HfO2 in Pca21, Al on Hf's site next to a vacancy of O, in its lowest form at each charge by HSE06 (remark: the supercell may bias an open shell's anisotropy; its two charges lie on unlike sites or axes; not checked against measurements) → ε(+1/0) − E_VBM at ΔV/V = -1.5% (hydrostatic) 4.003 eV, ε(+1/0) − E_VBM at ΔV/V = +1.5% (hydrostatic) 4.284 eV, ε(+1/0) − E_VBM at -2% biaxial (001) strain 4.043 eV, ε(+1/0) − E_VBM at +2% biaxial (001) strain 4.271 eV, ε(+1/0) − E_VBM under [100] uniaxial stress at -1% strain 4.118 eV, ε(+1/0) − E_VBM under [100] uniaxial stress at +1% strain 4.167 eV
GaInO4Zn in P2/m, nearest-neighbor Si_Ga–Zn_Ga pair, ordered cations, ground-state configuration in each charge state by HSE06 (remark: the supercell may bias an open shell's anisotropy; not checked against measurements) → ε(+1/0) − E_VBM at ΔV/V = -1.5% (hydrostatic) 0.282 eV, ε(+1/0) − E_VBM at ΔV/V = +1.5% (hydrostatic) 0.382 eV, ε(+1/0) − E_VBM at -2% biaxial (001) strain 0.392 eV, ε(+1/0) − E_VBM at +2% biaxial (001) strain 0.251 eV, ε(+1/0) − E_VBM under [100] uniaxial stress at -1% strain 0.341 eV, ε(+1/0) − E_VBM under [100] uniaxial stress at +1% strain 0.323 eV
diamond cubic Si in Fd-3m, Zn on Si's site next to interstitial Cu, in its lowest form at each charge by HSE06 (remark: the spin is unsure) → ε(+1/0) − E_VBM at ΔV/V = -1.5% (hydrostatic) 0.060 eV, ε(+1/0) − E_VBM at ΔV/V = +1.5% (hydrostatic) 0.074 eV, CTL (+1/0) from the valence band edge at +1% strain, [110] uniaxial loading, most favourable orientation 0.039 eV
monoclinic Ga2O3, point defect Pt_Ga, minimum-energy configuration at every charge state by HSE06 (remark: the supercell may bias an open shell's anisotropy; not checked against measurements) → ε(+1/0) − E_VBM at ΔV/V = -1.5% (hydrostatic) 3.588 eV, ε(+1/0) − E_VBM at ΔV/V = +1.5% (hydrostatic) 3.474 eV, ε(+1/0) − E_VBM at -2% biaxial (001) strain 3.652 eV, ε(+1/0) − E_VBM at +2% biaxial (001) strain 3.308 eV, ε(+1/0) − E_VBM under [100] uniaxial stress at -1% strain 3.531 eV, ε(+1/0) − E_VBM under [100] uniaxial stress at +1% strain 3.528 eV
3C-SiC in F-43m, B on C's site next to a vacancy of C, in its lowest form at each charge by HSE06 (remark: not checked against measurements) → ε(+1/0) − E_VBM at ΔV/V = -1.5% (hydrostatic) 1.991 eV, ε(+1/0) − E_VBM at ΔV/V = +1.5% (hydrostatic) 2.028 eV, ε(+1/0) − E_VBM at -2% (001) biaxial strain, lowest-energy orientation 1.621 eV, ε(+1/0) − E_VBM at +2% (001) biaxial strain, lowest-energy orientation 1.786 eV, CTL (+1/0) from the valence band edge at -1% strain, [110] uniaxial loading, most favourable orientation 1.864 eV, CTL (+1/0) from the valence band edge at +1% strain, [110] uniaxial loading, most favourable orientation 1.946 eV
MgO, point defect V_Mg, minimum-energy configuration at every charge state by HSE06 (remark: the supercell may bias an open shell's anisotropy; not checked against measurements) → ε(0/-1) − E_VBM at ΔV/V = -1.5% (hydrostatic) 0.760 eV, ε(0/-1) − E_VBM at ΔV/V = +1.5% (hydrostatic) 0.743 eV, ε(0/-1) − E_VBM at -2% (001) biaxial strain, lowest-energy orientation 0.732 eV, ε(0/-1) − E_VBM at +2% (001) biaxial strain, lowest-energy orientation 0.727 eV, CTL (0/-1) from the valence band edge at -1% strain, [110] uniaxial loading, most favourable orientation 0.730 eV, CTL (0/-1) from the valence band edge at +1% strain, [110] uniaxial loading, most favourable orientation 0.709 eV
beta-N4Si3, point defect Ti_Si, minimum-energy configuration at every charge state by HSE06 (remark: the supercell may bias an open shell's anisotropy; not checked against measurements) → ε(-1/-2) − E_VBM at ΔV/V = -1.5% (hydrostatic) 5.444 eV, ε(-1/-2) − E_VBM at ΔV/V = +1.5% (hydrostatic) 5.348 eV, ε(-1/-2) − E_VBM at +2% biaxial (001) strain 5.290 eV, CTL (-1/-2) from the valence band edge at -1% strain, [100] uniaxial loading, most favourable orientation 5.373 eV, CTL (-1/-2) from the valence band edge at +1% strain, [100] uniaxial loading, most favourable orientation 5.331 eV
low quartz (O2Si), nearest-neighbor O_i–O_i pair, minimum-energy configuration at every charge state by HSE06 (remark: the supercell may bias an open shell's anisotropy; not checked against measurements) → ε(-1/-2) − E_VBM at ΔV/V = -1.5% (hydrostatic) 5.214 eV, ε(-1/-2) − E_VBM at ΔV/V = +1.5% (hydrostatic) 5.241 eV, ε(-1/-2) − E_VBM at -2% biaxial (001) strain 5.191 eV, ε(-1/-2) − E_VBM at +2% biaxial (001) strain 5.232 eV, CTL (-1/-2) from the valence band edge at -1% strain, [100] uniaxial loading, most favourable orientation 5.213 eV, CTL (-1/-2) from the valence band edge at +1% strain, [100] uniaxial loading, most favourable orientation 5.218 eV